Computed values

We ran AMSET (r²SCAN's bands fitted to HSE06's, with spin-orbit coupling) on InSbO4 (space group I41md) (temperature: 300, bands: hse06, carriers: holes, doping: 19) and found that its relative contribution of polar optical phonons to hole scattering in the pure crystal at 300 K is 98 %, its intrinsic hole–polar-phonon scattering rate at 300 K is 81.0 per ps, its σ (p = 10¹⁹ cm⁻³, 300 K, AMSET) is 18 S/cm and its Seebeck coefficient calculated with AMSET at 300 K and a hole concentration of 10¹⁹ cm⁻³ is 335 μV K⁻¹. We ran AMSET (r²SCAN's bands fitted to HSE06's, with spin-orbit coupling) on Be3PdS4 (space group P42/mmc) (temperature: 300, bands: hse06, carriers: holes, doping: 19) and found that its relative contribution of polar optical phonons to hole scattering in the pure crystal at 300 K is 94 %, its hole mobility at p = 10¹⁹ cm⁻³ and 300 K (AMSET) is 18 cm²/(V s), its σ (p = 10¹⁹ cm⁻³, 300 K, AMSET) is 28 S/cm and its Seebeck coefficient calculated with AMSET at 300 K and a hole concentration of 10¹⁹ cm⁻³ is 493 μV K⁻¹. When NaInS2 (space group R-3m) (temperature: 300, bands: hse06, carriers: holes, doping: 19) is calculated with AMSET (r²SCAN's bands fitted to HSE06's, with spin-orbit coupling), the relative contribution of polar optical phonons to hole scattering in the pure crystal at 300 K is 87 %, the intrinsic hole–polar-phonon scattering rate at 300 K is 118.0 per ps and the Seebeck coefficient calculated with AMSET at 300 K and a hole concentration of 10¹⁹ cm⁻³ is 453 μV K⁻¹. When beta-TeO₃ (temperature: 300, bands: hse06, carriers: holes, doping: 19) is calculated with AMSET (r²SCAN's bands fitted to HSE06's, with spin-orbit coupling), the relative contribution of polar optical phonons to hole scattering in the pure crystal at 300 K is 89 %, the intrinsic hole–polar-phonon scattering rate at 300 K is 83.4 per ps, the σ (p = 10¹⁹ cm⁻³, 300 K, AMSET) is 8 S/cm and the Seebeck coefficient calculated with AMSET at 300 K and a hole concentration of 10¹⁹ cm⁻³ is 513 μV K⁻¹. We ran AMSET without the carriers' screening of phonons (r²SCAN's bands fitted to HSE06's, with spin-orbit coupling) on LaGaH₆ (space group R-3, #148) (temperature: 300, bands: hse06, carriers: holes, doping: 19) and found that its relative contribution of polar optical phonons to hole scattering in the pure crystal at 300 K is 80 %, its intrinsic hole–polar-phonon scattering rate at 300 K is 16.0 per ps and its Seebeck coefficient calculated with AMSET at 300 K and a hole concentration of 10¹⁹ cm⁻³ is 358 μV K⁻¹. When Cs2NaBiBr6 (space group I4/m) (temperature: 300, bands: hse06, carriers: holes, doping: 19) is calculated with AMSET (r²SCAN's bands fitted to HSE06's, with spin-orbit coupling), the relative contribution of polar optical phonons to hole scattering in the pure crystal at 300 K is 98 %, the intrinsic hole–polar-phonon scattering rate at 300 K is 776.5 per ps, the σ (p = 10¹⁹ cm⁻³, 300 K, AMSET) is 2 S/cm and the Seebeck coefficient calculated with AMSET at 300 K and a hole concentration of 10¹⁹ cm⁻³ is 469 μV K⁻¹. We ran AMSET (r²SCAN's bands fitted to HSE06's, with spin-orbit coupling) on LiNbCl6 (space group R-3) (temperature: 300, bands: hse06, carriers: holes, doping: 19) and found that its relative contribution of polar optical phonons to hole scattering in the pure crystal at 300 K is 95 %, its intrinsic hole–polar-phonon scattering rate at 300 K is 200.6 per ps and its Seebeck coefficient calculated with AMSET at 300 K and a hole concentration of 10¹⁹ cm⁻³ is 393 μV K⁻¹. We ran AMSET (r²SCAN's bands fitted to HSE06's, with spin-orbit coupling) on BiScBr₆ (space group R3, #146) (temperature: 300, bands: hse06, carriers: holes, doping: 19) and found that its relative contribution of polar optical phonons to hole scattering in the pure crystal at 300 K is 94 %, its intrinsic hole–polar-phonon scattering rate at 300 K is 338.2 per ps, its σ (p = 10¹⁹ cm⁻³, 300 K, AMSET) is 6 S/cm and its Seebeck coefficient calculated with AMSET at 300 K and a hole concentration of 10¹⁹ cm⁻³ is 419 μV K⁻¹. When AuBI4 (space group P-42c) (temperature: 300, bands: hse06, carriers: holes, doping: 19) is calculated with AMSET (r²SCAN's bands fitted to HSE06's, with spin-orbit coupling), the relative contribution of polar optical phonons to hole scattering in the pure crystal at 300 K is 98 %, the intrinsic hole–polar-phonon scattering rate at 300 K is 266.9 per ps and the Seebeck coefficient calculated with AMSET at 300 K and a hole concentration of 10¹⁹ cm⁻³ is 279 μV K⁻¹.